Task: estimate the r²SCAN result for Tl3GeF7 (space group P4/mbm, no. 127) ((001) in-plane biaxial strain of +0.8%).
Answer: V/N 17 Å³ per atom